First-principles data

When β-platinum dioxide (Pnnm) (-2.4% isotropic strain within the (001) plane) is calculated with PBE, the frequency of the lowest Γ-point optical mode (negative values denote imaginary frequencies) is 175.9 cm^-1.
When sulfur (S) (P3_121) is calculated with vdW-DF-cx, the frequency of the lowest Γ-point optical mode (negative values denote imaginary frequencies) is 138.1 cm^-1.
When CaSe2 (I4/mmm) (uniaxial strain ε = +1% along [001]) is calculated with r²SCAN+rVV10, the frequency of the lowest Γ-point optical mode (negative values denote imaginary frequencies) is 31.76 cm^-1.
When Al3NiIrRu (P4mm) is calculated with MACE-MPA-0 (machine-learned potential), the frequency of the lowest Γ-point optical mode (negative values denote imaginary frequencies) is 97.76 cm^-1.